Calculated properties

## TiO₂ in the rutile structure with Ti partially replaced by In and Ta (1 and 1, respectively, in 16 formula units), lowest arrangement found, stress-free, space group Cm, the ideal rutile cell's axes a ≤ b
r2SCAN+rVV10 results
remark: this method missed its lab check; the rutile cell can't hold a distortion that may lower it; functionals disagree on how polar it is; the cell is polar, so this may be a frozen ferroelectric's response; undoped rutile TiO2 comes out much too soft
soft-mode wavenumber along a: 35 1/cm
soft-mode wavenumber along b: 35 1/cm
soft-mode frequency (E ∥ c): 50 1/cm
soft-mode fraction of the ionic dielectric tensor component ε_ion,aa: 0.36
fractional soft-mode contribution to ε_ion along b: 0.36
fraction of the c-axis ionic permittivity due to the soft mode: 0.68

## amorphous InGaZnO_x (In/Ga/Zn molar ratio 1/3/6), Zn atom (bonded to 4 O; 3.46 Å from the defect) at an O vacancy with one H 3.6 Å away (charge -1; as H on metal; the missing O was bonded to 4 Zn; the metals nearest to the vacant site are Zn at 1.6 Å, In at 1.6 Å, Zn at 1.9 Å, Zn at 3.3 Å and Zn at 3.5 Å)
LAK on r2SCAN geometries results
remark: such values missed their lab check; a learned potential made the glass; metals trap two of the electrons, and in HSE06 such forms are almost never as stable as charge +1
nuclear quadrupole coupling constant C_Q of ⁶⁷Zn: 20.4 MHz

## bare Rh(111), ordered monolayer of the amine C8H19N (R-NH2 → RNH2*, R = octyl)
optB88-vdW on rev-vdW-DF2 geometries results
remark: this kind of calculation missed its lab check
optimal packing density among 4.02, 4.6 and 5.36 (lowest energy per molecule): 4.02 molecules/nm²

## Si-terminated ZrSi₂(021) with one Zr atom 4.6 Å below the surface replaced by As, axes c < a < b
RPBE on rescaled rev-vdW-DF2 geometries results
remark: the same calculation in rev-vdW-DF2 missed its lab check on pure metals; metastable, as a structure with a displaced host atom lies lower
ΔE_sub (As from AsH₃(g) − 3/2 H₂(g), Zr to Zr(s)): 3.80 eV